Simulation summary

- Cu6NbTi (space group #123): PBEsol (remark: without LO-TO splitting) highest phonon wavenumber at q = 0 (without LO–TO splitting) 270 cm^-1
- AgInC4P2N2 (space group Cmm2): PET-OMAD-S (machine-learned potential) formation energy 0.93 eV atom⁻¹